{"formula": "Ta3B2Si", "sg": "P-3m1", "case": "+0.8% uniaxial strain along [0001]", "xc": "PET-OMat-S (machine-learned potential)", "average volume per atom [Å³/atom]": 14}
{"formula": "hexagonal CaCuP", "sg": "#194", "xc": "PBEsol", "remark": "without LO-TO splitting", "top zone-centre optical mode [cm-1]": 311}